Computed values

Task: estimate the rev-vdW-DF2 result for the reaction Mo((CH3)3CN)2(N(CH3)2)2* → Mo((CH3)3CN)2(N(CH3)2)* + N(CH3)2* on Mo(321) precovered with 3.0 N(CH3)2 per nm² (periodic surface cell of 1.67 square nanometres) (remark: this method missed its lab check on clean surfaces' barriers; any barrier to entering the layer is left out).
Answer: energy of the transition state relative to the gas-phase reactant 0.42 eV